With AM05, we obtain for Ag3As11 (space group Cm) (+2% biaxial strain in the (001) plane, other dimensions held) a calculated electronic band gap of 0.37 eV.
With optB86b-vdW, we obtain for GaCdPdBa (space group R3m) (-2% uniaxial strain along [0001]) a calculated electronic band gap of 0.00 eV.